First-principles data

When one N2 molecule in organosilicate glass (SiCOH) with CH3/Si = 1 (Si₂₂C₂₂O₃₃H₆₆ model) (lowest-energy solute site in one amorphous cell, centred 2.16 Å from the nearest atom of the solute-free host, minimum solute–host separation r(N–H) = 2.58 Å) is calculated with PBE0-D3(BJ) on r2SCAN+rVV10 geometries (remark: not checked against measurements; the glass is a bond-switching model), the solution energy (from the free gas, negative if bound) is -0.15 eV.